{"formula": "AlZr", "sg": "Cmcm", "case": "vacancy-mediated Zr self-diffusion jump, jump distance 4.27 Å, fractional displacement (0, 0, 1)", "xc": "LAK + a wind-force scattering model", "remark": "the same calculation in r2SCAN missed its lab check; may depend on the cell's size; its sign is often wrong in transition metals", "electron-wind parameter K = ρZ_wind for I ∥ jump vector, counted negative when the wind drives the atom along the electron flow [μΩ·cm]": -398}
{"formula": "Mo", "sg": "Im-3m", "case": "shear plane (112), shear direction [-1-11], constant isotropic confining pressure 8 GPa, all other stresses relaxed, stress and strain zeroed after pressurization", "xc": "r²SCAN", "lowest phonon frequency on a small supercell's q-grid at shear strain γ = 17.5% (zone-center acoustic modes omitted, negative for an unstable mode) [THz]": 2.64}
{"formula": "Al3Ni2Lu", "sg": "P6/mmm", "case": "r2SCAN lattice parameters and atomic positions", "xc": "LAK + Boltzmann transport with a constant mean free path", "remark": "not checked against measurements", "transverse Lorentz-force magnetoresistance Δρ/ρ (mean over three axes, B × MFP = 100 T nm) [%]": 5.3, "transverse Lorentz-force magnetoresistance Δρ/ρ (mean over three axes, B × MFP = 1000 T nm) [%]": 100, "longitudinal orbital MR (three-axis average, field × mean free path = 100 T nm) [%]": 2.3, "longitudinal orbital MR (three-axis average, field × mean free path = 1000 T nm) [%]": 29}
{"formula": "amorphous HfO2", "case": "one H2 molecule, at one cell's bottleneck, centred 1.46 Å from the nearest atom of the undisturbed glass, closest contact H to O 1.70 Å, at the transition state", "xc": "r²SCAN+rVV10", "remark": "a learned potential made the glass; bonds of the glass change; for the intact gas, which may also react with the glass; the gas reacts beyond the saddle; a lower path may be missing", "maximum guest harmonic frequency in the frozen-host approximation [1/cm]": 4100, "rigid-host harmonic frequency ω of guest mode 2 (in descending order of frequency) [1/cm]": 1300, "ω_harm of the guest (3rd highest mode, fixed host) [1/cm]": 1040, "4th largest harmonic wavenumber of the guest species with the host immobilized [1/cm]": 900, "5th largest harmonic wavenumber of the guest species with the host immobilized [1/cm]": 450}
{"formula": "single N-for-O substitution in an amorphous oxide with cation composition In:Ga:Zn = 10:1:1", "case": "O site originally coordinated by Ga (1.87 Å) and two In (2.19, 2.31 Å), E_F at the CBM, referenced to ½N2 and ½O2", "xc": "HSE06 (relaxed in HSE06)", "remark": "a learned potential made the glass; not checked against measurements, and a related check on crystals missed; one site in one model", "formation energy in charge state +1 [eV]": 5.15, "formation energy in charge state 0 [eV]": 4.46, "formation energy in charge state -1 [eV]": 4.36}
{"formula": "AlN(0001) with a mixed 3:1 NH2:NH3 termination, one group on every top Al atom", "case": "reaction N-H* + MoO2Cl2 → N-MoO2Cl* + HCl, A = 1.00 nm² per cell", "xc": "r²SCAN+rVV10", "remark": "not checked against measurements; other bonds change too; the polar slab has an unscreened field", "overall reaction energy, separated reactants to separated products [eV]": -0.24}
{"formula": "electron-impact ion-pair formation from gas-phase Nb(SiH3)F4 giving Nb(SiH3)F3⁺ and F⁻", "xc": "B2GP-PLYP-D3(BJ)//ωB97X-D3(BJ)", "remark": "not checked against measurements; a ground state's spin is unsure", "thermodynamic threshold energy at 0 K [eV]": 9.71}
{"formula": "the reaction 6 Al(CH3CH(CH2)CH3)3(g) + Ru(tmm)(CO)3(g) → RuAl6(s) + 7 CH3CH(CH3)CH3(g) + 12 CH3C(CH2)CH3(g) + 3 CO(g) + H2(g)", "case": "tmm: trimethylenemethane", "xc": "RPBE//rev-vdW-DF2", "remark": "this method missed its lab check, putting depositions too far uphill", "electronic energy change of the reaction, ΔE [eV]": -2.08, "reaction free energy ΔG(T = 200 °C, p_i = 1 bar for each gas) [eV]": -14.51, "reaction free energy ΔG(T = 300 °C, p_i = 1 bar for each gas) [eV]": -16.90, "reaction free energy ΔG(T = 400 °C, p_i = 1 bar for each gas) [eV]": -19.26}
{"formula": "Br⁻ production by DEA to gas-phase SnFBr3 with SnFBr2 as the neutral fragment", "xc": "PBE0-D3(BJ)//ωB97X-D3(BJ)", "remark": "not checked against measurements", "thermodynamic threshold energy at 0 K [eV]": -0.32}
{"formula": "Si0.5Ge0.5(100)-(2×1), with one H on each dimer atom", "case": "Mo atom (in ClMoO2; bonded to 2 O and Cl, and to Si of the surface) of the adsorbed product of the step Si-H* + MoO2Cl2 → Si-MoO2Cl* + HCl, coverage 0.82 per nm²", "xc": "r²SCAN on r²SCAN+rVV10 geometries", "remark": "one random arrangement of the alloy; the product may have lower forms; less sure, as electrons probably drifted into a level that the hole pulls down", "Q_Bader of Mo (final state, incl. core-hole charge) [e]": 1.58, "ΔN_Bader of the adsorbate (core-hole state minus ground state, overestimates charge transfer)": 0.89}
{"formula": "N_O defect in amorphous InGaZnO4 with a low mass density of 4.75 g cm⁻³", "case": "averaged across sites", "xc": "HSE06 (relaxed in HSE06)", "remark": "a learned potential made the glass; not checked against measurements, and a related check on crystals missed", "reaction energy E_r for occupying the vacant O site from ½N2 (charge state going from 0 to -1, electron chemical potential at the CBM, negative if downhill) [eV]": 0.44}
{"formula": "gas-phase dissociative ionization e⁻ + GaCl(NEt2) → GaCl + NEt2⁺ (rearranged) + 2 e⁻", "xc": "ωB97M-V//ωB97X-D3(BJ)", "remark": "not checked against measurements", "thermodynamic threshold energy at 0 K [eV]": 5.82}
{"formula": "O-vacancy defect near the interface of an amorphous HfO2 film on amorphous In3GaZn2O8", "case": "2.9 Å into the amorphous In3GaZn2O8 from interface 1, total charge +1, reaction: H in the O vacancy → the vacancy + H on a nearby anion", "xc": "HISS", "remark": "one path at one site in one model; the products have a lower arrangement; not checked against measurements", "E_TS − E_FS [eV]": 0.90, "reaction energy ΔE_r (E_FS − E_IS) [eV]": 0.50}
{"formula": "reaction GaCl(AsH3)(g) + e⁻ → GaCl⁻(g) + AsH3(g)", "xc": "r²SCAN-D4//ωB97X-D3(BJ)", "remark": "not checked against measurements", "thermodynamic threshold energy at 0 K [eV]": -0.21}
{"formula": "Al7BN8", "sg": "Cm", "case": "Sb on B's site, an ordered alloy", "xc": "r²SCAN with HSE06 band edges", "remark": "a charge may not be stable; the host's gap may be too narrow", "(2+/+) level relative to the valence band maximum [eV]": 2.69, "(2+/+) level's depth below the conduction band minimum [eV]": 2.40, "(+/0) level relative to the valence band maximum [eV]": 2.74, "(+/0) level's depth below the conduction band minimum [eV]": 2.34}
{"formula": "the reaction AlH(CH2CHCH2)* → AlH* + CH2CHCH2* on Al/Rh-terminated RhAl(110)", "xc": "harmonic transition-state theory on optB88-vdW//rev-vdW-DF2", "remark": "the same calculation in rev-vdW-DF2 missed its lab check on barriers", "base-10 logarithm of the forward reaction rate constant in s⁻¹ at 200 °C": 1.7, "base-10 logarithm of the forward reaction rate constant in s⁻¹ at 300 °C": 3.4, "base-10 logarithm of the forward reaction rate constant in s⁻¹ at 400 °C": 4.6, "log10 of the reverse rate coefficient in s⁻¹ per surface site at 300 °C, for unit coverages of the reacting species": 4.3}
{"formula": "hydroxylated α-Al2O3(0001) termination with 15.3 μ-OH/nm²", "case": "Si atom (bonded to 2 Cl, and to O of the surface) of intact adsorbed SiCl2, adsorbed at an areal density of 0.73/nm²", "xc": "HSE06 ΔSCF on r²SCAN+rVV10 geometries", "remark": "not checked against measurements", "Si 2p3/2 BE shift from Si with 2 bonded Cl neighbors in SiCl2 vapor [eV]": -3.46}
{"formula": "monoclinic ZrO2", "sg": "P21/c", "case": "Si on Zr's site, charge +1, spin 1/2, about C1 symmetry, nucleus: Zr with 7 O at 2.04 to 2.30 Å, 3.51 Å from the atom with the most spin", "xc": "DD-PBE0 on HSE06 geometries", "remark": "the isotropic part is numerically unsure by about 3 MHz; the isotropic part lacks core polarization", "⁹¹Zr isotropic hyperfine coupling constant [MHz]": 2.97}
{"formula": "gaseous Mn(MeCp)(CO)3", "case": "name: tricarbonyl(methylcyclopentadienyl)manganese", "xc": "binary-encounter-Bethe (BEB) theory on Hartree-Fock orbitals with an ωB97M-V threshold", "remark": "not checked against measurements; its ionization threshold is unsure; Hartree-Fock's electronic state may differ from DFT's", "⟨σ_ion v⟩ for Maxwellian electrons at kT_e = 2 eV [m³/s]": 9.3e-16, "⟨σ_ion v⟩ for Maxwellian electrons at kT_e = 3 eV [m³/s]": 5.4e-15, "⟨σ_ion v⟩ for Maxwellian electrons at kT_e = 5 eV [m³/s]": 2.9e-14, "⟨σ_ion v⟩ for Maxwellian electrons at kT_e = 10 eV [m³/s]": 1.5e-13}
{"formula": "a-In-Ga-Zn-O (In:Ga:Zn = 1:3:6) containing an H_i defect", "case": "hydroxyl on Zn and In (O–metal distances 1.96 and 2.03 Å in that order), charge +1, closest O to H outside the hydroxyl at 1.68 Å", "xc": "r²SCAN", "remark": "a learned potential made the glass; this method's wavenumbers just missed their lab check", "O-H stretching mode frequency (harmonic) [1/cm]": 3130, "O-H bond length [Å]": 0.993, "Bader charge on H [e]": 0.64}
{"formula": "CoSi2", "sg": "Fm-3m", "case": "Ar_i", "xc": "LAK + defect scattering theory", "remark": "not checked against measurements; a host atom left its site as it relaxed; may depend on the cell's size", "residual resistivity per atomic percent in the dilute limit [μΩ cm per at.%]": 22.1}
{"formula": "LuAl2", "sg": "Fd-3m", "case": "chemical (antisite) disorder, S_LRO = 0.76, versus 1 for the ordered crystal and 0 for random site occupancy", "xc": "r²SCAN on PBEsol geometries", "g(E_F), electronic density of states per atom at the Fermi level [states/(eV atom)]": 0.50, "per-atom energy increase over the pristine crystal [eV per atom]": 0.165}
{"formula": "an O vacancy with added H near the interface of amorphous HfO2 on amorphous SiO2", "case": "0.3 Å into the amorphous HfO2 from interface 1", "xc": "TASK", "remark": "one site in one model; the passivant doesn't stay bonded at the defect; includes a wider rearrangement of the stack; the same calculation in HSE06 missed its lab check", "E(+3/+1) − E_V, with E_V of amorphous HfO2 [eV]": 2.05}
{"formula": "single gas-phase pair of neutral K and Cr atoms", "case": "lowest state found, a positive value means Cr is the positive end of the dipole", "xc": "scalar-relativistic r²SCAN", "dipole moment with the atoms 0.5 Å apart [D]": -1.06, "dipole moment with the atoms 0.6 Å apart [D]": 0.96, "dipole moment with the atoms 0.7 Å apart [D]": 2.73, "dipole moment with the atoms 0.8 Å apart [D]": 1.71, "dipole moment with the atoms 0.9 Å apart [D]": 1.53, "dipole moment with the atoms 1 Å apart [D]": 0.82}